First-principles data

1. tetragonal NbTe₄(100) on hexagonal Pd₂Si(10-10): r2SCAN+rVV10 minimum distance across the interface d_min 2.54 Å, work function of the film minus that of the substrate 0.203 eV
2. cubic Ir(111) on hexagonal WS₂(0001): r2SCAN+rVV10 minimum distance across the interface d_min 2.38 Å, interfacial dipole energy 0.932 eV
3. fcc Pd(111) on orthorhombic InGaN₂(010) [wurtzite (10-10)], fit 3: r2SCAN+rVV10 minimum distance across the interface d_min 2.10 Å, interfacial dipole energy 0.528 eV
4. orthorhombic IrGe(011) on perovskite YCrO₃(001): r2SCAN+rVV10 minimum distance across the interface d_min 1.89 Å
5. F-43m BeS(110) on Fd-3m Si(111): r2SCAN+rVV10 minimum distance across the interface d_min 2.22 Å
6. fcc Cu(100) on tetragonal Ba₂ZnN₂(001): r2SCAN+rVV10 minimum distance across the interface d_min 1.93 Å, interfacial dipole energy 3.06 eV
7. tetragonal Ag₂BaGeS₄(001) on SiC(100) [F-43m]: r2SCAN+rVV10 minimum distance across the interface d_min 1.78 Å
8. P4132 Mo3Al2C(100) on Fm-3m MgO(100): r2SCAN+rVV10 minimum distance across the interface d_min 1.95 Å, interfacial dipole energy 2.34 eV
9. P63/mmc Re(10-10) on Pnma BeAl2O4(100): r2SCAN+rVV10 minimum distance across the interface d_min 2.17 Å, interfacial dipole energy 1.08 eV
10. Im-3m Na(110) on P-4m2 AlInP2(100) [zincblende (110)]: r2SCAN+rVV10 minimum distance across the interface d_min 2.80 Å, interfacial dipole energy -1.77 eV
11. bcc Nb(110) on β-TeO₃(11-20): r2SCAN+rVV10 minimum distance across the interface d_min 1.95 Å, interfacial dipole energy -1.90 eV
12. MoSi2-type OsAl₂(001) on cubic GaSb(100): r2SCAN+rVV10 minimum distance across the interface d_min 2.63 Å, interfacial dipole energy -1.73 eV
13. orthorhombic Pd₃B(010) on monoclinic HfZrO₄(10-2) [ferroelectric hafnia (210)]: r2SCAN+rVV10 minimum distance across the interface d_min 2.30 Å, interfacial dipole energy 0.599 eV
14. TaN(10-10) [P-6m2] on cubic RbF(100): r2SCAN+rVV10 minimum distance across the interface d_min 3.14 Å, interfacial dipole energy 1.75 eV
15. P-1 HfZrO4(001) [baddeleyite (001)] on I4/mmm Bi2O2Te(101): r2SCAN+rVV10 minimum distance across the interface d_min 2.72 Å
16. Fm-3m HfC(100) on F-43m AgI(100): r2SCAN+rVV10 minimum distance across the interface d_min 2.19 Å, interfacial dipole energy -0.772 eV